Within revPBE+D3(BJ), Si substituting for Ga (Si(Ga)) (next to 1 In, 2 S and 1 Se) in monoclinic In2Ga4Se3S3 in Cm, #8 (12.5% Si) is found to have a calculated widest DOS gap near the Fermi level EF of 0.747 eV and a calculated highest occupied to lowest unoccupied eigenvalue gap of 0.000 eV.

La substituting for Y (La(Y)) (site 2 of 2) in cubic yttria (1 in 16) was studied in GGA-PBE, where its substitutional energy equals 0.6 eV.

Within r²SCAN, hexagonal MgSe2 in P63/mmc, #194 is found to have a lattice parameter along the a axis of 4.167 Å and a unit-cell parameter c of 9.858 Å.

A film with its surfaces parallel to the (111) planes of tantalum (about 13 Å thick, with Au for the outermost Ta) was studied in r²SCAN, where its density of states N(E) averaged over approximately EF ± 0.2 eV equals 1.173 states/eV per atom.

Within SevenNet-0 (machine-learned potential), InScAl2O6 in Cm is found to have an average volume per atom of 12 Å^3/atom.

Pd2GeSi in Pmn21 was studied in SevenNet-l3i5 (machine-learned potential), where its average volume per atom equals 16 Å^3/atom.

Within HSE06@PBE, monoclinic CdBiS2Br in C2/m, #12 is found to have a calculated direct band gap of 2.565 eV.

An atomically thin sheet of monoclinic In5GaSe4S2 in Cm, #8 (1 layer) was studied in PBEsol+D3(BJ), where its electron affinity χ equals 4.5 eV.

Within GGA-PBE, Ti3W2Si3 in P63/mcm (remark: doubtful: the average over energy may be far from the value at the Fermi level itself, and can even change the other way) is found to have a density of states N(E) averaged over approximately EF ± 0.4 eV of 0.696 states/eV per atom.

A (11-20) slab of hexagonal MoRu in P-6m2, #187 (4.1 Å film) was studied in LDA, where its density of states N(E) averaged over approximately EF ± 0.2 eV equals 1.352 states/eV per atom.

Sn2SiGeO8 in Imm2 was studied in LDA (remark: doubtful: it includes the strain energy of another functional's geometry), where its E_mix (ref. SnGeO4 and SnSiO4, both I41md) equals 2.289 meV per atom.

Within PET-MAD-S 1.6+D3(BJ) (machine-learned potential), the (100) surface of Sr2ZrTiO6 in I4/m (5.6 Å film) is found to have a specific surface energy of 1.3 J m⁻².